Calculated properties

ZnCd4Se5 (I-4) by PBEsol -> formation energy from the elements -0.6 eV atom⁻¹
CrSi2-type TaGe2 by r2SCAN -> formation energy from the elements -0.2 eV atom⁻¹